Computed values

Task: estimate the r²SCAN result for Li5Fe3Ti2O10 in P1, #1.
Answer: calculated density 4.20 g cm⁻³, energy above the convex hull of competing phases 37 meV per atom and cohesive energy E_c 5.34 eV per atom

Task: estimate the r²SCAN result for Zn4MnSe4S in Imm2, #44.
Answer: calculated density 4.90 g cm⁻³, energy above the convex hull of competing phases 13 meV per atom and cohesive energy E_c 3.11 eV per atom

Q: What does r²SCAN give for NaPtPb2 in Cmcm, #63?
A: The calculated density is 10.54 g cm⁻³, the energy above the convex hull of competing phases is -43 meV per atom, the cohesive energy E_c is 3.44 eV per atom and the DOS at the Fermi level is 0.34 per eV per atom.

Q: What does r²SCAN give for Mg4SiS6 in Cc, #9?
A: The calculated density is 2.22 g cm⁻³, the energy above the convex hull of competing phases is 44 meV per atom and the cohesive energy E_c is 4.07 eV per atom.

Task: estimate the r²SCAN result for Mn3Co2 in R-3m.
Answer: calculated density 7.61 g cm⁻³, energy above the convex hull of competing phases 85 meV per atom, cohesive energy E_c 3.95 eV per atom and DOS at the Fermi level 0.71 per eV per atom

Task: estimate the r²SCAN result for Li3CuV4O12 in C2, #5.
Answer: calculated density 3.10 g cm⁻³, energy above the convex hull of competing phases 5 meV per atom and cohesive energy E_c 5.45 eV per atom

Q: What does r²SCAN+U give for Ca2CoTeO6 in P21/c?
A: The calculated density is 5.11 g cm⁻³ and the energy above the convex hull of competing phases is -16 meV per atom.

Task: estimate the r²SCAN+U result for Cr2SiO4 in Fddd, #70.
Answer: calculated density 4.23 g cm⁻³ and energy above the convex hull of competing phases 90 meV per atom

Task: estimate the r²SCAN+U result for CaMo2O4 in I41/amd, #141.
Answer: calculated density 5.15 g cm⁻³

Task: estimate the r²SCAN result for TaVP in Pnma.
Answer: calculated density 10.55 g cm⁻³, energy above the convex hull of competing phases -54 meV per atom, cohesive energy E_c 6.25 eV per atom and DOS at the Fermi level 0.57 per eV per atom

Task: estimate the r²SCAN result for NiOsO4 in Cmmm, #65.
Answer: calculated density 8.51 g cm⁻³, energy above the convex hull of competing phases -36 meV per atom, cohesive energy E_c 5.19 eV per atom and DOS at the Fermi level 0.29 per eV per atom

Q: What does r²SCAN+rVV10 give for Sr2(O2)F2 in C2/m, #12?
A: The calculated density is 4.44 g cm⁻³, the energy above the convex hull of competing phases is 24 meV per atom and the cohesive energy E_c is 5.09 eV per atom.

Task: estimate the r²SCAN+rVV10 result for Zn4MnTe4Se in I-4, #82.
Answer: calculated density 5.48 g cm⁻³, energy above the convex hull of competing phases 38 meV per atom and cohesive energy E_c 2.87 eV per atom

Task: estimate the r²SCAN+rVV10 result for HgCd3Te4 in I-42m, #121.
Answer: calculated density 6.28 g cm⁻³, energy above the convex hull of competing phases 3 meV per atom and cohesive energy E_c 2.27 eV per atom

Q: What does r²SCAN give for MnCu3 in Pm-3m, #221?
A: The calculated density is 8.23 g cm⁻³, the energy above the convex hull of competing phases is 51 meV per atom, the cohesive energy E_c is 3.72 eV per atom and the DOS at the Fermi level is 0.45 per eV per atom.

Task: estimate the r²SCAN result for cubic Laves phase LaAl2.
Answer: calculated density 4.76 g cm⁻³, energy above the convex hull of competing phases -66 meV per atom, cohesive energy E_c 4.25 eV per atom and DOS at the Fermi level 0.62 per eV per atom
When LaAl2 (Fd-3m) is measured, the density is 4.74 g/cm³ (X-ray density).